First-principles data

G0W0 from r2SCAN + r2SCAN relaxation energies run on zinc-blende GaP (space group F-43m), Sr on Ga's site (remark: not converged with the cell's size; not checked against measurements) finished: trap level E_t − E_v (+1/0) = 0.43 eV, acceptor ionization energy (0/−1) = 0.81 eV
DD-r2SCAN run on elemental silicon (Si), complex of S on a lattice site and S on a lattice site, lowest-energy configuration for each charge state finished: trap level E_t − E_v (+2/+1) = 0.69 eV, dε(+2/+1)/dP, referenced to the VBM = -8 meV/GPa, pressure coefficient of the (+2/+1) transition level relative to the conduction band, as depth below the CBM = -9 meV/GPa